First-principles data

- W₅Mo₃ (R32), (101̄0) surface, slab thickness = 6.1 Å: MACE-MPA-0 (machine-learned potential) surface energy 3.16 J/m²
- Ti3Rh2Pt2 (C2/m), (001) surface, 12.6 Å film: r²SCAN+SOC (remark: doubtful: it includes the strain energy of another functional's geometry) surface energy 2.07 J/m²
- LiSnBr₃ (P2₁/m), (010) surface, slab thickness = 6.5 Å: MS2 (remark: doubtful: it includes the strain energy of another functional's geometry) surface energy 0.18 J/m²
- Pd₂In (Pnma), (001) surface, slab thickness = 12.4 Å: DFT (r2SCAN) surface energy 1.31 J/m²